amorphous InGaZnO_x (In/Ga/Zn molar ratio 1/1/2), Zn atom (bonded to 4 O at 1.93 to 2.03 Å), defect-free, quenched sample 2; HSE06 on r²SCAN geometries (remark: such values missed their lab check; a learned potential made the glass); C_Q (e²qQ/h) of ⁶⁷Zn 18.4 MHz
amorphous InGaZnO4 of low density (4.75 g/cm³), Zn atom (bonded to 4 O; to 5 O without the defect; 2.49 Å from the defect) at an O vacancy (charge 0; the missing O was bonded to 2 In, 1 Ga and 1 Zn; nearest metals Ga at 2.0 Å, Zn at 2.5 Å, In at 2.6 Å, In at 2.9 Å and Zn at 3.3 Å); r²SCAN (remark: such values missed their lab check; a learned potential made the glass; the sign means little, as η is near 1); C_Q (e²qQ/h) of ⁶⁷Zn 39.3 MHz; quadrupolar asymmetry parameter η<sub>Q</sub> 0.97
amorphous InGaZnO_x (In/Ga/Zn molar ratio 5/1/6), Zn atom (bonded to 4 O; 3.43 Å from the defect) at interstitial H (charge +1; as a hydroxyl; nearest metals Zn at 2.6 Å, In at 2.7 Å, In at 2.7 Å, In at 2.9 Å and Zn at 2.9 Å); LAK on r²SCAN geometries (remark: such values missed their lab check; a learned potential made the glass); C_Q (e²qQ/h) of ⁶⁷Zn 7.2 MHz
amorphous InGaZnO_x (In/Ga/Zn molar ratio 1/3/6), Zn atom (neighbours O at 1.82, 1.89 and 1.97 Å; nearest metal Ga at 2.81 Å; 2.3 Å from the defect) at an O vacancy (charge +2; the missing O was bonded to 4 Zn; nearest metals Zn at 2.2 Å, Zn at 2.3 Å, Zn at 2.5 Å, Zn at 2.6 Å and Zn at 2.7 Å); HSE06 on r²SCAN geometries (remark: such values missed their lab check; a learned potential made the glass); C_Q (e²qQ/h) of ⁶⁷Zn 53.0 MHz; quadrupolar asymmetry parameter η<sub>Q</sub> 0.67
amorphous InGaZnO_x (In/Ga/Zn molar ratio 5/1/3), Zn atom (bonded to 4 O at 1.93 to 2.11 Å), defect-free, quenched sample 2; r²SCAN with semicore states (remark: such values missed their lab check; a learned potential made the glass); C_Q (e²qQ/h) of ⁶⁷Zn 31.1 MHz
non-crystalline In-Zn oxide of metal composition In:Zn = 1:3, Zn atom (neighbours O at 1.87, 1.95 and 2.02 Å; H at 1.64 Å; nearest metal Zn at 2.75 Å; 1.64 Å from the defect) at an O vacancy holding one H (charge +1; as H on metal; the missing O was bonded to 4 Zn; nearest metals Zn at 1.7 Å, Zn at 2.0 Å, Zn at 2.4 Å, Zn at 2.6 Å and Zn at 3.4 Å); r²SCAN (remark: such values missed their lab check; a learned potential made the glass; includes a lasting rearrangement of the glass); C_Q (e²qQ/h) of ⁶⁷Zn 17.0 MHz; quadrupolar asymmetry parameter η<sub>Q</sub> 0.50
amorphous InGaZnO_x (In/Ga/Zn molar ratio 3/1/1), Zn atom (bonded to 4 O at 1.96 to 2.04 Å), defect-free, quenched sample 4; LAK on r²SCAN geometries (remark: such values missed their lab check; a learned potential made the glass); C_Q (e²qQ/h) of ⁶⁷Zn 21.1 MHz
amorphous In-Ga-Zn oxide (In:Ga:Zn = 1:1:4), Zn atom (with a share of the trapped electrons; neighbours O at 2.00, 2.01 and 2.03 Å; nearest metal Zn at 2.58 Å; 3.85 Å from the defect) at interstitial H (charge -1; as a hydroxyl; nearest metals Zn at 2.5 Å, In at 2.5 Å, Zn at 2.6 Å, Zn at 2.6 Å and In at 2.7 Å); r²SCAN (remark: such values missed their lab check; a learned potential made the glass; it may ionize in a larger cell; metals trap two of the electrons, and in HSE06 such forms are almost never as stable as charge +1; includes a lasting rearrangement of the glass); C_Q (e²qQ/h) of ⁶⁷Zn -14.3 MHz; quadrupolar asymmetry parameter η<sub>Q</sub> 0.45
amorphous InGaZnO_x (In/Ga/Zn molar ratio 2/3/1), Zn atom (bonded to 5 O; to 4 O without the defect; 3.56 Å from the defect) at interstitial H (charge -1; as a hydroxyl; nearest metals Ga at 2.4 Å, In at 2.6 Å, Ga at 2.6 Å, In at 3.0 Å and Zn at 3.1 Å); LAK on r²SCAN geometries (remark: such values missed their lab check; a learned potential made the glass; metals trap two of the electrons, and in HSE06 such forms are almost never as stable as charge +1); C_Q (e²qQ/h) of ⁶⁷Zn 14.9 MHz
amorphous InGaZnO_x (In/Ga/Zn molar ratio 3/1/2), Zn atom (bonded to 4 O; 2.89 Å from the defect) at interstitial H (charge -1; as a hydroxyl; nearest metals Zn at 2.4 Å, Zn at 2.4 Å, Zn at 2.6 Å, In at 2.6 Å and In at 2.7 Å); LAK on r²SCAN geometries (remark: such values missed their lab check; a learned potential made the glass; it may ionize in a larger cell; metals trap two of the electrons, and in HSE06 such forms are almost never as stable as charge +1; the sign means little, as η is near 1); C_Q (e²qQ/h) of ⁶⁷Zn 24.9 MHz
amorphous InGaZnO_x (In/Ga/Zn molar ratio 2/2/1), Zn atom (bonded to 4 O; to 3 O without the defect; 2.51 Å from the defect) at interstitial H (charge -1; as a hydroxyl; nearest metals In at 2.5 Å, Zn at 2.5 Å, In at 2.9 Å, Zn at 3.0 Å and In at 3.2 Å); HSE06 on r²SCAN geometries (remark: such values missed their lab check; a learned potential made the glass; metals trap two of the electrons, and in HSE06 such forms are almost never as stable as charge +1; includes a lasting rearrangement of the glass); C_Q (e²qQ/h) of ⁶⁷Zn -14.2 MHz
amorphous InGaZnO_x (In/Ga/Zn molar ratio 2/1/2), Zn atom (bonded to 4 O at 1.93 to 2.09 Å), defect-free, quenched sample 4; r²SCAN (remark: such values missed their lab check; a learned potential made the glass); C_Q (e²qQ/h) of ⁶⁷Zn -27.1 MHz; quadrupolar asymmetry parameter η<sub>Q</sub> 0.11
non-crystalline Ga-Zn oxide of metal composition Ga:Zn = 1:1, Zn atom (bonded to 4 O at 1.89 to 2.05 Å) (the higher in coupling of 2 such), defect-free, quenched sample 1; r²SCAN (remark: such values missed their lab check; a learned potential made the glass); C_Q (e²qQ/h) of ⁶⁷Zn 23.7 MHz; quadrupolar asymmetry parameter η<sub>Q</sub> 0.84
amorphous InGaZnO_x (In/Ga/Zn molar ratio 3/2/1), Zn atom (bonded to 5 O at 1.99 to 2.15 Å), defect-free, quenched sample 1; LAK on r²SCAN geometries (remark: such values missed their lab check; a learned potential made the glass); C_Q (e²qQ/h) of ⁶⁷Zn 18.2 MHz
non-crystalline In-Zn oxide of metal composition In:Zn = 1:1, Zn atom (bonded to 4 O; 2.29 Å from the defect) at interstitial H (charge -1; as H on metal; nearest metals In at 1.8 Å, Zn at 2.3 Å, Zn at 2.7 Å, Zn at 2.9 Å and Zn at 3.0 Å); HSE06 on r²SCAN geometries (remark: such values missed their lab check; a learned potential made the glass; usually not the lowest form at this charge; includes a lasting rearrangement of the glass); C_Q (e²qQ/h) of ⁶⁷Zn 30.7 MHz
non-crystalline In-Zn oxide of metal composition In:Zn = 1:2, Zn atom (bonded to 4 O; 3.87 Å from the defect) at an O vacancy holding two H (charge +2; as one H on metal and a hydroxyl; the missing O was bonded to 2 In and 2 Zn; nearest metals Zn at 1.9 Å, In at 2.0 Å, In at 2.3 Å, Zn at 3.0 Å and Zn at 3.5 Å); HSE06 on r²SCAN geometries (remark: such values missed their lab check; a learned potential made the glass); C_Q (e²qQ/h) of ⁶⁷Zn -7.1 MHz
non-crystalline In-Zn oxide of metal composition In:Zn = 1:5, Zn atom (bonded to 4 O; 3.91 Å from the defect) at an O vacancy (charge +2; the missing O was bonded to 4 Zn; nearest metals Zn at 2.1 Å, Zn at 2.5 Å, Zn at 2.6 Å, Zn at 2.7 Å and Zn at 3.7 Å); HSE06 on r²SCAN geometries (remark: such values missed their lab check; a learned potential made the glass; includes a lasting rearrangement of the glass); C_Q (e²qQ/h) of ⁶⁷Zn -21.3 MHz
amorphous InGaZnO_x (In/Ga/Zn molar ratio 4/2/3), Zn atom (bonded to 4 O; 2.38 Å from the defect) at interstitial H (charge -1; as H on metal; nearest metals In at 1.8 Å, In at 2.2 Å, Zn at 2.4 Å, In at 2.5 Å and In at 3.1 Å); r²SCAN (remark: such values missed their lab check; a learned potential made the glass; usually not the lowest form at this charge; the sign means little, as η is near 1); C_Q (e²qQ/h) of ⁶⁷Zn 20.3 MHz; quadrupolar asymmetry parameter η<sub>Q</sub> 0.99
amorphous InGaZnO_x (In/Ga/Zn molar ratio 2/1/1), Zn atom (bonded to 4 O at 1.94 to 2.09 Å), defect-free, quenched sample 5; r²SCAN with semicore states (remark: such values missed their lab check; a learned potential made the glass); C_Q (e²qQ/h) of ⁶⁷Zn 21.5 MHz